Calculated properties

| compound | symmetry | theory | result |
|---|---|---|---|
| monoclinic SnIn3Sr2 | #8 | DFT (r2SCAN) | permittivity at 633 nm (ε1) 8.7; permittivity at 633 nm (ε2) 26 |
| orthorhombic Zn3Pd8P2 | #65 | DFT (r2SCAN) | colour CIELAB (L*) 80; colour CIELAB (a*) 2; colour CIELAB (b*) 9; colour CIELAB (C*) 9 |
| tetragonal Cu2Lu2O2SeS | #99 | DFT (r2SCAN) | distance to the next valence band 0.00 eV |
| Fr4TcO5 | I4 | DFT (r2SCAN) | nearest neighbours (Tc–O) 1.75 Å; nearest neighbours (Fr–O) 2.91 Å |
| monoclinic Hf4GeSb7 | #6 | DFT (r2SCAN) | resistivity times mean free path along worst axis 119 ×10⁻¹⁶ Ω m² |
| tetragonal AlNi12Fe3 | #123 | DFT (r2SCAN) | field gradient Vzz (Al) -0.06 ×10²¹ V/m²; field gradient's asymmetry (Al) 0.00; quadrupole coupling size (Al) 0.196 MHz; highest NQR line (Al) 0.059 MHz |
| triclinic C7H20ClO2PSi2 | #2 | r²SCAN+rVV10 | distance to the next valence band 0.00 eV |
| rhombohedral Zn10AuPt4 | #166 | DFT (r2SCAN) | calculated band gap 0.0 eV |
| orthorhombic Ga4PdSr | #63 | DFT (r2SCAN) | permittivity at 633 nm (ε1) -17; permittivity at 633 nm (ε2) 23 |
| monoclinic Y6C3OS2 | #12 | DFT (r2SCAN) | volume 18 Å³ per atom |
| tetragonal PaCaLiF8 | #82 | DFT (r2SCAN) | nearest neighbours (Li–F) 1.91 Å; nearest neighbours (Pa–F) 2.18 Å; nearest neighbours (Ca–F) 2.30 Å |
| monoclinic Zn5Au7 | #12 | DFT (r2SCAN) | states at the Fermi level 0.25 per eV per atom |
| cubic Ni5S8 | #216 | DFT (r2SCAN) | mean Bader basin volume (Ni) 9.8 Å³; mean Bader basin volume (S) 19.7 Å³ |
| orthorhombic GaPt14Mn | #38 | DFT (r2SCAN) | mean Bader charge (Mn) 1.07 e; mean Bader charge (Pt) -0.14 e; mean Bader charge (Ga) 0.86 e |
| monoclinic PdIrSr4 | #15 | DFT (r2SCAN) | mean Bader basin volume (Sr) 25.8 Å³; mean Bader basin volume (Ir) 40.0 Å³; mean Bader basin volume (Pd) 53.3 Å³ |
| BaGaSn | P3m1 | DFT (r2SCAN) | states at Fermi level with spin-orbit coupling 0.43 per eV per atom |